First-principles data

[HSE06 on r2SCAN geometries] amorphous In-Ga-O with In:Ga = 3:1, Ga atom (bonded to 4 O; 2.40 Å from the defect) at an O vacancy (charge +2; the missing O was bonded to 2 In and 1 Ga; nearest metals In at 2.1 Å, Ga at 2.4 Å, In at 2.8 Å, In at 3.1 Å and In at 3.5 Å) (remark: such values missed their lab check; a learned potential made the glass; includes a lasting rearrangement of the glass): gallium-71 quadrupolar coupling C_Q = 18.6 MHz
[RPBE on rescaled r2SCAN geometries] MoP (space group P-6m2, hexagonal), self-supporting film (orientation (0001), thickness 1.11 nm), 7 atomic layers, both faces Mo-terminated, with 5.5 N atoms/nm² adsorbed in an ordered layer on the top face: N(E_F) per atom of the conductor = 0.751 states/(eV atom)
[DD-PBE0 on r2SCAN+rVV10 geometries] rutile-structured TiO2 with Ti-site co-substitution of 2 Ga and 1 Mo per 8-f.u. supercell, lowest arrangement found, stress-free, space group Imm2 (remark: not checked against measurements): calculated band-gap energy = 3.0 eV
[LAK on r2SCAN geometries] non-crystalline In–Ga–Zn oxide with [In]:[Ga]:[Zn] = 4:2:3, O atom (bonded to 2 Ga and 2 Zn; 2.77 Å from the defect) at an O vacancy holding one H (charge +1; as H on metal; the missing O was bonded to 2 In and 2 Zn; nearest metals In at 2.0 Å, Zn at 2.2 Å, In at 2.3 Å, Zn at 2.6 Å and In at 3.4 Å) (remark: such values missed their lab check; a learned potential made the glass): ¹⁷O quadrupole coupling C_Q (eQV_zz/h) = 2.86 MHz
[BEEF-vdW on rescaled rev-vdW-DF2 geometries] Ti substituting for one Ni atom at a depth of 2.1 Å in Al/Ni-terminated NiAl(110) (remark: the same calculation in rev-vdW-DF2 missed its lab check on pure metals): E_f(Ti_Ni) vs. solid Ti and FM bulk Ni = 1.41 eV, energy of segregation from the corresponding site 4.2 Å deep to this site (negative if favorable) = -0.17 eV
[r2SCAN ΔSCF] TiN(001)/a-Al2O3/TiN(001) (+5.2 O/nm²), N atom (bonded to 5 Ti at 2.04 to 2.17 Å; 4.0 Å from the defect's centre; in the electrode's outer plane) at La on Al's site (3.6 Å into the amorphous Al2O3 from the electrode's outer plane) in a stack (remark: atoms' shifts narrowly missed their lab check; one small model of the interface; the stack has a lower, rebuilt form; includes a wider rearrangement of the stack; atoms move off their sites): N 1s BE (vs. E_F, calibrated to one measured line) = 396.30 eV, N 1s CLS vs. the average BE in the defect-free electrode interior = -0.99 eV
[r2SCAN+rVV10] OH-functionalized amorphous SiO2 at 4.1 OH/nm², etch step (*O)2SiF2 + H2(g) → (*O)SiHF2 + *OH (H2 breaking the Si-O back bond; once the site has reacted with 1 HF), at the Si that starts bonded to F at 1.57, F at 1.58, O at 1.60 and O at 1.61 Å, whose 1.61 Å bond breaks, 1.45 nm² cell (remark: not checked against measurements; one patch of a glass that a learned potential made; one site of one small amorphous model; the surface is metastable, as it has a lower form): adsorption energy E_ads before reaction (negative = exothermic) = -0.04 eV, energy change on forming the product from the separated reactants = 0.79 eV, reaction energy E_rxn of product formation at the best site located, referenced to infinitely separated reactants = 0.69 eV
[PBEsol + non-self-consistent spin-orbit coupling on rescaled r2SCAN geometries] AlRh (space group Pm-3m, cubic), self-supporting film (orientation (110), thickness 0.42 nm), 2 atomic layers, 300 K, current along [001] (remark: not checked against measurements): width-normalized ballistic conductance = 4.70 G₀/nm, Sharvin conductance per unit area = 0.867 ×10¹⁵ S/m², area-normalized ballistic conductance relative to bulk = 1.81, CRTA conductivity divided by the bulk value at identical τ = 1.19
[r2SCAN on HSE06 geometries] β-Si3N4 (space group P63/m), P on Si's site next to a vacancy of N, charge +1, spin 1/2, on the N site with 3 Si at a mean 1.74 Å, about C1 symmetry, nucleus: Si with 3 N at 1.72 to 1.75 Å, 3.1 Å from the atom with the most spin (remark: this charge is never the stable one): spin density integrated over the atom's Voronoi cell = 0.137 electrons
[LAK on r2SCAN geometries] underdense amorphous InGaZnO4 of density 5.53 g/cm³, O atom (bonded to 1 In, 1 Ga and 2 Zn; 3.45 Å from the defect) at an O vacancy holding one H (charge -1; as H on metal; the missing O was bonded to 2 In and 1 Ga; nearest metals In at 1.4 Å, In at 2.1 Å, Ga at 2.7 Å, Ga at 3.2 Å and Zn at 3.2 Å) (remark: such values missed their lab check; a learned potential made the glass; it may ionize in a larger cell; metals trap two of the electrons, and in HSE06 such forms are almost never as stable as charge +1): ¹⁷O quadrupole coupling C_Q (eQV_zz/h) = 3.08 MHz
[r2SCAN+rVV10] Co(CO)3(NO) on O-precovered Ir(111) (quarter monolayer, fcc hollows, 2×2 periodicity), coverage 0.98 per nm², intact (remark: partly dissociated, with a bond stretched by over 18%; at best metastable, as a reacted form is lower in r2SCAN+rVV10): largest change in d(C–O) from the free to the adsorbed molecule = 0.102 Å
[DFT-HSE06] hexagonal La2O3 (space group P-3m1, trigonal), O self-interstitial (O(i)), charge +1, spin 1/2, about Ci symmetry, nucleus: O with 4 La at 2.38 to 2.41 Å and 1 O at 2.60 Å, 2.6 Å from the atom with the most spin, mean of 2 alike (remark: this charge is never the stable one): a_iso(¹⁷O) = -4.54 MHz, ¹⁷O dipolar hyperfine coupling T (A∥ = a_iso + 2T) = -5.52 MHz, eQV_zz/h at the ¹⁷O nucleus = -0.38 MHz, η = 0.59, spin density integrated over the atom's Voronoi cell = 0.031 electrons, s contribution to the site's PAW-sphere spin magnetisation = 0.001 electrons
[rev-vdW-DF2 on r2SCAN+rVV10 geometries] one V atom on free-standing pristine monolayer 1H-MoTe2 (remark: not checked against measurements; assumes that the spin changes freely): energy barrier for passing through the monolayer from its lowest-energy site = 3.38 eV
[DLPNO-CCSD(T)/CBS//B3LYP-D4 plus ωB97M-V/SMD solvation] oxidation of the Si-Si bond in the silicon cluster model Si(OH)3-SiH3 by Cl2 in aqueous solution, 3 further explicit waters, etchant at 1 mol/L, one-step oxidation (remark: this method missed its lab check): maximum Gibbs energy rise from the reactants or any minimum to a later transition state at 25 °C = 85.0 kJ mol⁻¹, decadic logarithm of the Eyring–Polanyi rate per bond in s⁻¹ at 25 °C with etchant at 1 mol dm⁻³ = -2.1
[r2SCAN+rVV10//rev-vdW-DF2] CH3NC adsorbed on the (010) surface of ScSi with mixed Sc/Si termination (lattice parameters c < a < b) (remark: the same calculation in rev-vdW-DF2 missed its lab check): E_form (ref. CH4(g), NH3(g), H2(g)) = 2.53 eV
[harmonic transition-state theory on RPBE//rev-vdW-DF2] CH3OH* → CH3O* + H* on ethylbenzene-precovered Ru(0001) (1.3 molecules/nm²), 1.59 nm² cell, PhEt: ethylbenzene: log10 of the forward rate coefficient in s⁻¹ at 200 °C = 7.0, log10 of the forward rate coefficient in s⁻¹ at 300 °C = 8.0, log10 of the forward rate coefficient in s⁻¹ at 400 °C = 8.7, log10 of the reverse reaction rate per site in s⁻¹ at unit coverages and 300 °C = 4.1